Simulation summary

According to RPBE, H2O2 adsorbed on the Ir(111)(2×2)-O surface with O in fcc hollows at 1/4 ML (coverage 0.98 × 10¹⁴ cm⁻², molecular state) (remark: at best metastable, as a reacted form is lower in r2SCAN+rVV10) has a shortest adsorbate–surface O–Ir distance of 2.35 Å.